Computed values

| Formula | Case | Theory | Result |
|---|---|---|---|
| gaseous WOBr3⁻ | anion of: tribromooxotungsten | ωB97M-V//ωB97X-D3(BJ) | ground-state spin multiplicity (2S + 1) 3 |
| gaseous SiH2CH3 | - | ωB97M-V//ωB97X-D3(BJ) | spin multiplicity of the ground state 2 |
| gaseous Pt(CH2)(CH3)(CO)2 | - | ωB97M-V//ωB97X-D3(BJ) | spin multiplicity of the ground state 2 |
| gaseous MnF2 | - | ωB97M-V//PBE0-D3(BJ) | ground-state multiplicity 6 |
| gaseous Si2⁺ | cation of: disilicon | ωB97M-V//ωB97X-D3(BJ) | ground-state spin multiplicity (2S + 1) 4 |
| gaseous W(OMe)5 | - | ωB97M-V//PBE0-D3(BJ) | ground-state multiplicity 2 |
| gaseous IrCp(NMe3)⁻ | rearranged, anion of: (cyclopentadienyl)(trimethylamine)iridium | ωB97M-V//ωB97X-D3(BJ) | ground-state spin multiplicity (2S + 1) 2 |
| gaseous Cu(EtCp) | - | ωB97M-V//PBE0-D3(BJ) | ground-state multiplicity 1 |